{"compound": "β-Si3N4(0001) with 6.0 Si-H and 6.0 NH per nm²", "system": "etch step (*N)2(*NH)SiH + HF(g) + H2O(g) → (*N)2(*NH)SiF + H2(g) + H2O(g) (HF replacing H, with H2O as the proton's relay), 1.50 nm² cell", "method": "HSE06-D3(BJ)//r2SCAN+rVV10", "remark": "not checked against measurements", "total adsorption energy of both molecules before reaction, negative if bound [eV]": -0.94, "E_rxn, isolated reactants to isolated products [eV]": -1.43, "energy of the adsorbed product state with respect to the separated reactants [eV]": -1.82, "ΔE_des for both gaseous products [eV]": 0.39}
{"compound": "free pair of neutral vanadium and rubidium atoms", "system": "spin treatment: unrestricted, state: lowest found", "method": "scalar-relativistic r2SCAN", "mean-square total spin ⟨S²⟩ at a distance of 2 Å": 12, "mean-square total spin ⟨S²⟩ at a distance of 2.2 Å": 12, "mean-square total spin ⟨S²⟩ at a distance of 2.4 Å": 12, "mean-square total spin ⟨S²⟩ at a distance of 2.6 Å": 6.10, "mean-square total spin ⟨S²⟩ at a distance of 2.8 Å": 6.11}
{"compound": "amorphous InGaZnO4 with a low mass density of 5.24 g cm⁻³", "system": "Zn atom (bonded to 4 O; 2.10 Å from the defect) at an O vacancy (charge +2; the missing O was bonded to 1 In, 2 Ga and 1 Zn; nearest metals Ga at 1.9 Å, Ga at 2.0 Å, Zn at 2.1 Å, In at 2.5 Å and Zn at 3.7 Å)", "method": "r²SCAN", "remark": "not checked against measurements; a learned potential made the glass; includes a lasting rearrangement of the glass; without the cell's charged background, about 0.2 eV higher per unit of positive charge; with the core hole its sign may differ", "initial-state Zn 1s core-level binding energy shift relative to the Zn average in the defect-free film [eV]": -0.06, "initial-state ΔBE(Zn 1s) vs. the same atom without the defect [eV]": -0.33}
{"compound": "(0001)-oriented α-quartz (SiO2) with 9.7 × 10¹⁴ geminal surface hydroxyls per cm²", "system": "etch step (*O)SiF3 + HBr(g) → *OH + SiBrF3(g) (HBr breaking the last Si-O back bond; once the site has reacted with 1 HF), 1.44 nm² surface cell", "method": "transition-state theory on RPBE//r2SCAN+rVV10", "remark": "r2SCAN+rVV10 missed its lab check on barriers", "log10 of the forward rate per vacant site (s⁻¹) from the gas at a reactant partial pressure of 1 Torr and 25 °C": -30.4, "log10 of the forward rate per vacant site (s⁻¹) from the gas at a reactant partial pressure of 1 Torr and 250 °C": -16.5, "log10 of the forward rate per vacant site (s⁻¹) from the gas at a reactant partial pressure of 1 Torr and 600 °C": -9.0}
{"compound": "gas-phase dissociative ionization e⁻ + Rh(Me-amd)(CO) → Rh(Me-amd)⁺ + CO + 2 e⁻", "system": "Me-amd: N,N'-dimethylacetamidinato", "method": "ωB97M-V//ωB97X-D3(BJ)", "remark": "not checked against measurements", "thermochemical onset at 0 K [eV]": 8.44}
{"compound": "Pca2₁ HfO2 with Zr on 25% of cation sites, the dopants filling neighbouring cation planes one after another along a", "system": "stress-free Hf24Zr8O64 supercell, uniform ferroelectric switching through the tetragonal phase", "method": "r2SCAN+rVV10", "remark": "not checked against measurements", "energy barrier for polarization reversal [meV per formula unit]": 73.5, "total energy change on polarization reversal with the dopant configuration frozen [meV per formula unit]": 0.0, "P_s along c (ΔP/2) [μC/cm2]": 53.9}
{"compound": "non-crystalline In–Ga–Zn oxide with [In]:[Ga]:[Zn] = 1:2:1", "system": "O atom (bonded to 1 In and 2 Ga at 1.85 to 2.14 Å), defect-free, melt-quenched sample 1", "method": "HSE06 on r2SCAN geometries", "remark": "such values missed their lab check; a learned potential made the glass", "¹⁷O NMR quadrupolar coupling parameter C_Q [MHz]": 6.44}
{"compound": "SiH2CH3* → CH3* + SiH2* on Si-terminated NbSi2(10-12)", "method": "r2SCAN+rVV10//rev-vdW-DF2", "remark": "not checked against measurements", "reaction energy with each species adsorbed separately [eV]": -0.15}
{"compound": "Si(100)-(2×1):Cl with Cl–Si–Si–Cl dimers", "system": "C atom (in CH3; bonded to 3 H, and to Si of the surface) of reacted AlMe3 (split into C2H6AlCl (with Cl from the slab, with no bond to the surface) and CH3 (on Si)), 0.85 nm⁻² coverage", "method": "r2SCAN ΔSCF on r2SCAN+rVV10 geometries", "remark": "its lab check passed, but had no case like this; other products may be lower", "E_B(C 1s) (adsorbate-free surface E_vac = 0, calibrated to one experimental line) [eV]": 289.40}
{"compound": "the aqueous cleavage of the Si-O bond of Si(OH)2-O in the ring Si(OH)2O(SiH2O) (a cluster model of strained SiO2) by water", "system": "3 further explicit waters, in pure water, associative path", "method": "r2SCAN-D4/SMD//B3LYP-D4", "remark": "this method missed its lab check", "activation free energy at 25 °C (largest rise from the reactants or any earlier minimum) [kJ mol⁻¹]": 21.2, "log10 of the per-bond transition state theory rate in s⁻¹ at 25 °C in pure H2O": 9.1}
{"compound": "breakup of surface-bound SiBrCl3 into surface-bound SiCl3 and Br fragments on (021)-oriented, Si-terminated C49 TiSi2 (crystal axes chosen so that a < c < b)", "method": "r2SCAN+rVV10//rev-vdW-DF2", "remark": "the same calculation in rev-vdW-DF2 missed its lab check; the saddle is mainly another motion than the bond's breaking", "activation barrier relative to the adsorbed reactant [eV]": 0.60, "apparent activation energy relative to the gas-phase reactant [eV]": 0.21}
{"compound": "bare W(110) surface", "system": "ordered monolayer of the phosphonic acid C12H27O3P (R-PO(OH)2 → RPO3* + H2, R = dodecyl), grafting density 4.04 molecules/nm², 2 per simulation cell", "method": "optB88-vdW on rev-vdW-DF2 geometries", "remark": "this kind of calculation missed its lab check; such changes were mostly too negative; noisy by about 0.05 eV", "coating-induced work function change [eV]": -1.65}